Calculated properties

Compound; Symmetry; System; Method; Remark; Result
IrAl; Pm-3m; Hf migration by the vacancy mechanism, starting from Hf on Ir's site and a vacancy of Ir, whose lowest pair has Hf moved to Al's site; r2SCAN; "this method missed its lab check; the ideal crystal is unstable in this method; may not be converged with the cell's size; an upper bound"; activation energy of diffusion at a fixed vacancy concentration 3.87 eV
MgO; -; V_O-Ga_Mg, charge 0, spin 1/2, about C4v symmetry, nucleus: O with 6 Mg at 2.10 to 2.11 Å, 4.51 Å from the atom with the most spin, mean of 4 alike; r2SCAN on HSE06 geometries; -; Voronoi spin population of the atom 0.024 electrons
4H-SiC; -; P_C-B_C, 4H polytype, charge +1, spin 1/2, on the quasi-cubic site of C and the quasi-cubic site of C, about C1 symmetry, nucleus: Si with 3 C at 1.88 to 1.89 Å and 1 B at 1.94 Å, 1.94 Å from the atom with the most spin, mean of 2 alike; DD-PBE0 on HSE06 geometries; -; Voronoi spin population of the atom 0.005 electrons
adsorbed SiHI2 on the Ni-terminated δ-phase Ni2Si(100) slab (lattice parameters b < a < c) with a preadsorbed Si coverage of 15.3 nm⁻²; -; supercell area of 1.05 nm²; r2SCAN+rVV10//rev-vdW-DF2; "the same calculation in rev-vdW-DF2 missed its lab check on clean surfaces; an adsorbed state may be short-lived"; ΔE_ads relative to the clean surface (positive = weaker adsorption) 1.89 eV
Ge(100)-(2×1), with one Cl on each dimer atom; -; etch step Br(g) → Br (on the site's own Ge), with none of the surface's bonds parted (the first reaction of Br• near the Ge-Ge dimer bond of (*Ge)2(*GeCl)GeCl), 1.28 nm² cell; rev-vdW-DF2//r2SCAN+rVV10; "not checked against measurements; without the halogen atom's spin-orbit coupling"; ΔE_ads before reaction (negative if bound) -0.31 eV
amorphous In-Ga oxide (In:Ga = 1:2); -; O atom (bonded to 1 In and 2 Ga at 1.87 to 2.19 Å), defect-free, quenched sample 6; LAK on r2SCAN geometries; "such values missed their lab check; a learned potential made the glass"; ¹⁷O C_Q 4.75 MHz
(01-12) surface of GaF3 with one extra GaF3 unit; -; reaction Ga(PMe3)2* + 3 F* → GaF3(PMe3)2(g) at the added Ga atom (originally bonded to 6 F), 2.01 nm² supercell; r2SCAN+rVV10; "not checked against measurements; a state may be metastable"; E_des of the etch product 3.99 eV
amorphous In-Ga-Zn oxide (In:Ga:Zn = 1:1:2); -; "Zn atom (bonded to 4 O; 3.35 Å from the defect) at interstitial H (charge +1; as a hydroxyl; nearest metals In at 2.7 Å, In at 2.8 Å, Zn at 2.9 Å, Zn at 2.9 Å and Ga at 3.1 Å)"; LAK on r2SCAN geometries; "such values missed their lab check; a learned potential made the glass"; C_Q(⁶⁷Zn) -18.0 MHz
gaseous GaCl3(AsH3); -; name: (arsine)trichlorogallium; binary-encounter-Bethe (BEB) theory on G0W0 levels//ωB97X-D3(BJ); not checked against measurements; "total electron-impact ionization cross section at 12 eV 0.357 Å²; total electron-impact ionization cross section at 15 eV 2.78 Å²; total electron-impact ionization cross section at 20 eV 7.33 Å²; total electron-impact ionization cross section at 30 eV 13.1 Å²; total electron-impact ionization cross section at 50 eV 17.3 Å²; total electron-impact ionization cross section at 70 eV 17.9 Å²"
diamond cubic Si; Fd-3m; Te on Si's site next to Te on Si's site, charge +1, spin 1/2, about C3v symmetry, nucleus: Si with 4 Si at 2.36 Å, 4.48 Å from the atom with the most spin, mean of 3 alike; DD-PBE0 on HSE06 geometries; probably depends on the cell's size; Voronoi spin population of the atom 0.002 electrons
clean Ru(0001); -; ordered monolayer of the carboxylic acid C19H38O2 (R-COOH → RCOO* + ½ H2, R = octadecyl); r2SCAN+rVV10 on rev-vdW-DF2 geometries; "not checked against measurements; a small difference, which magnifies errors"; "differential reaction energy per molecule from 3.97 to 4.54 molecules/nm² (negative = favorable) -3.0 eV; differential reaction energy per molecule from 4.54 to 5.29 molecules/nm² (negative = favorable) -1.9 eV"
alpha-cristobalite SiO2 (101) surface carrying 4.9 × 10¹⁴ single silanols/cm²; -; band of the Ru-C stretch of CH bonded to two C and Ru (one mode per cell) at the reacting site before the step O-Ru(C5H5)* + H2O → O-Ru(OH)* + CpH (earlier: RuCp2 binds at O-H and loses Cp as CpH), 1.6 nm² surface cell; PBEsol; "not checked against measurements; less sure, as it couples to atoms that were held; rough, from few k-points"; IR band intensity per simulation cell (sum over both field directions parallel to the surface) 3.0 km/mol
NbAl3; I4/mmm; vanadium diffusion by exchange with a vacancy, Al-site substitutional–vacancy pair, vacancy also on the Al site; RPBE on r2SCAN geometries; "the same calculation in r2SCAN missed its lab check; an upper bound"; activation energy of diffusion at a fixed vacancy concentration 0.89 eV
HfZrO4; Pc; La on Zr's site next to W on Hf's site, polar orthorhombic phase, Hf and Zr in alternate (001) planes, charge -1, spin 1, about C1 symmetry, nucleus: Hf with 7 O at 2.02 to 2.26 Å, 3.47 Å from the atom with the most spin; PBEsol on HSE06 geometries; "hardly checked against measurements for such a metal; the isotropic part lacks core polarization"; "A_iso(¹⁷⁷Hf) 6.53 MHz; dipolar ¹⁷⁷Hf hyperfine coupling constant T (A∥ = a_iso + 2T) 0.28 MHz"
monoclinic ZrO2; P2_1/c; V_O-Nb_Zr, most stable geometry for each charge state; r2SCAN; not checked against measurements; "lowest eigenvalue of the elastic dipole tensor in charge state +1, with the Fermi level at the VBM (positive for lattice expansion) -8.7 eV; intermediate principal value of the force dipole tensor (elastic dipole, positive for dilation of the crystal) in the +1 charge state, EF at the valence band top -7.5 eV; P_max(q = +1, EF = E_VBM), largest eigenvalue of the elastic dipole tensor (positive = expansion) -3.4 eV"
CCHCH2CHCCHCH2CO adsorbed on Pt(111); -; -; rev-vdW-DF2; this method missed its lab check; formation energy referenced to gas-phase CH4, H2O and H2 7.43 eV